Simulation summary

compound & symmetry & system & method & calculated minimum direct band gap [eV] & experiment \\
\hline
rock-salt AgBr(001) surface & Fm$\bar{3}$m & film 14.6 angstroms in thickness & PBE+D3(BJ) & 2.222 & bulk AgBr (phase not stated): smallest direct gap 4.44 eV (4.2 K, exciton peak plus binding energy, optical absorption) \\